Computed values

Formula & Space group & System & Method & Remark & Result & experiment \\
\hline
CuPtF6 & R-3 & -2% uniaxial strain along [0001] & DFT (r2SCAN) & - & average lateral strain 1.083 % & - \\
Sc$_3$Zn$_2$Cd & P4/mmm, #123 & - & DFT-PBEsol & - & K$_0$ 80 GPa & - \\
manganese silver fluoride (MnAgF₆) & R3̄ & at the lattice parameters of ReAgF₆ & DFT-PBEsol & - & average nearest-neighbor distance 1.864 angstrom; mean bond length between the Mn site and its 6 nearest neighbours 1.801 angstrom & - \\
Sc3GaC & P63/mmc & - & SOGGA & - & density of electronic states g(E) within roughly 0.2 eV on either side of the Fermi level 0.305 states/eV per atom & - \\
Rh$_2$AuZn$_3$ & Cmmm, #65 & - & optB86b-vdW & - & calculated energy gap 0.00 eV & - \\
Mg$_2$GeO$_4$ & Fddd, #70 & - & DFT-PBEsol & - & lowest q = 0 optical phonon frequency ν$_{opt}$ (minus sign if imaginary) 27.05 1/cm; mean electronic dielectric constant ε$_∞$ 3.353; orientationally averaged refractive index in the long-wavelength limit 1.831 & Mg2GeO4 (spinel, Fd-3m): refractive index = 1.768 (at 589 nm) \\
VSnO$_4$ & I4$_1$md, #109 & - & vdW-DF-cx & - & magnetic moment per atom 0.17 μB/atom & - \\
Y2ScZn3 & P4/mmm & - & hybrid DFT (HSE06) & - & ΔH$_f$ -0.39 eV per atom & - \\
Al$_2$AsSb & I-42d, #122 & - & DFT (LDA) & - & hole effective mass (harmonic mean over directions) 0.254 m_e; G$_{Hill}$ 36.96 GPa; aggregate Young's modulus Y (VRH) 93.12 GPa; elastic modulus C$_{11}$ 98.80 GPa; elastic modulus C$_{12}$ 47.31 GPa; elastic modulus C$_{13}$ 47.69 GPa & - \\
TaIr & Cmmm & on the lattice of VIr & DFT-PBEsol & - & density of electronic states g(E) within roughly 0.2 eV on either side of the Fermi level 0.633 states/eV per atom; Fermi velocity averaged over the Fermi surface 4.288 10⁵ m/s & - \\
MgHg$_2$Se$_2$Te & Imm2, #44 & - & CAM-B3LYP & - & calculated minimum direct energy gap 3.122 eV & - \\
Mg3ZnSeTe3 & Cm & - & DFT (r2SCAN) & without LO-TO splitting & highest optical phonon frequency at Γ 290 1/cm & - \\
KBaHgSb & F-43m, #216 & - & DFT-PBEsol & - & m$_e$* 0.18 m_e & - \\
LaPdMnGe$_2$ & I-4m2, #119 & - & WC & - & density of electronic states g(E) within roughly 0.2 eV on either side of the Fermi level 0.514 states/eV per atom; spin polarisation in the vicinity of the Fermi level -1.09 %; largest local spin magnetic moment μ$_{spin}$ 3.233 μB & - \\
BaAlGa$_2$Si & I4mm, #107 & - & PET-MAD-S 1.6 (machine-learned potential) & - & Debye characteristic temperature from elastic data 290.1 K & - \\
MoSi2-type Ti2Pd & I4/mmm & -2.25% uniaxial strain along [100] & DFT-PBEsol & without LO-TO splitting & highest optical phonon frequency at Γ 318 1/cm & - \\